Computed values

Compound & Symmetry & Case & Functional & Remark & Result \\
\hline
clean Cu(111) & - & N atom (in C2H6N; bonded to 2 C, and to 2 Cu of the surface) of the adsorbed product of the step Ti(NMe2)4 → Ti(NMe2)3* + NMe2*, surface coverage 1.14 nm⁻² & PBEsol ΔSCF on r²SCAN+rVV10 geometries & its lab check passed, but had no case like this; the product may have lower forms & N 1s binding energy (referenced to the Fermi level, calibrated to one measured line) 397.95 eV \\
F on O's site in amorphous In-Ga-Zn oxide (In:Ga:Zn = 10:1:1) & - & mean over sites, Fermi level at the conduction band minimum, against ½F2 and ½O2 & HSE06 (relaxed in HSE06) & a learned potential made the glass; not checked against measurements; the sites that gave a value needn't be typical; some sites trap no further electrons; some of its traps are shallow in r2SCAN, and may ionise in a larger cell & E^f (q = -1) 0.84 eV \\
gas-phase reaction CuCp2 + H2O → CuCp(OH) + CpH & - & - & r²SCAN-D4//PBE0-D3(BJ) & not checked against measurements; the saddle lies below the separated products; the barrier from the reactants' complex may be much higher & one-step enthalpic barrier at 298 K, measured from the isolated reactants 27.6 kJ mol⁻¹ \\
[Zn(C$_{2}$O$_{4}$)(OH)(H$_{2}$O)$_{2}$]⁻ anion in water & - & trigonal bipyramidal, singlet, ligand bound by 2 carboxyl O; ligand, in any protonation state: oxalate & ωB97M-V/SMD//B3LYP-D4 with 12 explicit outer waters & - & total intrinsic atomic orbital (IAO) charge on the outer waters -0.25 e \\
substitutional Ir on the Pd site in amorphous Pd$_{78}$Cu$_{6}$Si$_{16}$ & - & averaged over sites & RPBE on r²SCAN geometries & the same calculation in r2SCAN missed its lab check; a learned potential made the glass; sites were chosen for an easy hop of the host's atom & vacancy-assisted diffusion activation energy measured from the Pd self-diffusion value (difference of migration barriers, less the binding to the vacancy) 0.26 eV \\
low-density amorphous InGaZnO$_{4}$ (4.75 g/cm³) & - & Zn atom (neighbours O at 1.89, 1.91 and 1.93 Å; nearest metal In at 3.22 Å; 3.29 Å from the defect) at interstitial H (charge +1; as a hydroxyl; nearest metals Zn at 2.4 Å, Ga at 2.5 Å, Zn at 2.7 Å, Zn at 3.3 Å and Zn at 3.3 Å) & r2SCAN & not checked against measurements; a learned potential made the glass; includes a lasting rearrangement of the glass; without the cell's charged background, about 0.2 eV higher per unit of positive charge; with the core hole its sign may differ & initial-state Zn 1s core-level shift (CLS) from the mean Zn binding energy in the defect-free film 0.24 eV; ΔE$_{B}$(Zn 1s, initial state) with respect to the same site in the defect-free cell 0.97 eV \\
gas-phase CHF$_{2}$CHF fragmenting into C$_{2}$HF$_{3}$ and atomic hydrogen & - & parent molecule: 1,2,2-trifluoroethyl radical & r²SCAN-D4//ωB97X-D3(BJ) & not checked against measurements & bond cleavage energy at 0 K 1.96 eV \\
H* on Rh(211) with 15.0 pre-adsorbed H* per nm² & - & periodic surface cell of 1.07 square nanometres & rev-vdW-DF2 & - & d(H_ads–Rh_surf), shortest 1.83 angstrom \\
SiBr$_{3}$ on Mo(321) & - & - & rev-vdW-DF2 & this method missed its lab check; some starts fell apart, so it may be short-lived & ΔE$_{form}$ with HBr, SiH$_{4}$ and H$_{2}$ gases as the energy reference -4.25 eV \\
splitting of chemisorbed SiCl$_{2}$F into adsorbed SiCl$_{2}$ and a fluorine adatom on Si-terminated MoSi$_{2}$(112) with the tetragonal structure & - & - & r²SCAN+rVV10//rev-vdW-DF2 & the same calculation in rev-vdW-DF2 missed its lab check; the saddle has no imaginary mode on a rigid slab & reaction barrier measured from the adsorbed reactant 0.51 eV \\
rutile SnO2 & P42/mnm & Fe on Sn's site, charge 0, spin 2, about D2h symmetry, nucleus: Sn with 6 O at 2.05 to 2.11 Å, 3.16 Å from the atom with the most spin, mean of 2 alike & DD-PBE0 on HSE06 geometries & the isotropic part lacks core polarization & a$_{iso}$(¹¹⁹Sn) -61.4 MHz; axial component b of the tin-119 hyperfine tensor (A∥ = A$_{iso}$ + 2b) -2.64 MHz \\
zinc-blende GaAs & F-43m & C on As's site, with the pure elements as reservoirs & rev-vdW-DF2 with HSE06 band edges & not checked against measurements & defect formation energy E^f for a mid-gap Fermi level 2.02 eV; q minimizing the formation energy E$_{f}$(q) at E$_{F}$ = E$_{g}$/2 above the VBM -1 e \\
Al$_{2}$O$_{3}$ (amorphous, 7.2 surface F per nm²) & - & Cl atom (bonded to Si, and to Al of the surface) of intact adsorbed SiMe3Cl, surface coverage 0.90 nm⁻² & r²SCAN on r²SCAN+rVV10 geometries & one small patch, and a learned potential made the glass; the surface is metastable, as it has a lower form & initial-state Bader charge of Cl (no core hole) -0.79 e; Bader charge of Cl with the core hole (hole charge included) -0.03 e; change in adsorbate Bader electron population from the ground state to the core-hole state (overestimates electron transfer) 0.09 \\
antipolar orthorhombic (Pbca) ZrO2 with Ti on 37.5% of the cation sites & - & stress-free, one quasi-random Zr20Ti12O64 cell & r²SCAN+rVV10 & - & volume per cation 31.41 Å3 \\
ZnO (P63mc) with F on 2.78% of the O sites (1.2×10²¹ cm⁻³) & - & periodic array of neutral dopants, at the undoped r2SCAN lattice, no spin-orbit coupling & HSE06 on r²SCAN geometries & not checked against measurements & change in VBM energy due to doping, with the host atom cores as reference -0.025 eV; fraction of spectral weight preserved at the valence band edge 92 %; proportion of the VBM wavefunction residing on F 0.1 %; ΔE$_{C}$ on doping (host-core aligned) -0.191 eV; unfolded spectral weight of the conduction band minimum 99 %; fluorine character of the conduction band edge 0.7 % \\
hydrogen adatom on the clean Cu$_{2}$O (111) surface & - & coverage of 0.81 nm⁻² & r²SCAN+rVV10 & distant slab atoms move, so it may depend on the cell's size; the surface is metastable, as it has a lower form & Bader charge on the adsorbate (net, positive for electron loss) -0.26 e; ΔE$_{vac}$ on adsorption 0.06 eV; absolute value of the Hirshfeld magnetic moment on the adsorbate 0.05 μB \\